| formula | functional | remark | result |
|---|---|---|---|
| K0.5Ag0.5TaO3–La0.5Bi0.5GaO3 heterointerface on K0.5Ag0.5TaO3(001) | a dielectric-dependent hybrid + spin-orbit coupling | - | E_v(K0.5Ag0.5TaO3) - E_v(La0.5Bi0.5GaO3) -0.478 eV; computed band gap of K0.5Ag0.5TaO3 3.584 eV; computed band gap of La0.5Bi0.5GaO3 4.133 eV |
| hexagonal AuSn(10-10) on cubic CdS(110) | r2SCAN+rVV10 with HSE06 band edges | this method failed a lab check: a barrier's change between two metals on one substrate | n-type Schottky barrier height 0.41 eV; p-type Schottky barrier height 1.70 eV |
| Lu deposited on a-SiO2 | r2SCAN with HSE06 band edges | a learned potential made the glass; doubtful | p-type Schottky barrier height 5.939 eV |
| film of Cu3Au(111) on anti-anatase-structured Mo2N(100) | r2SCAN+rVV10 | - | work of separation 2.99 J/m²; work of adhesion W_ad (at most 2γ_metal) 2.99 J/m²; interface distance d_int 2.38 Å |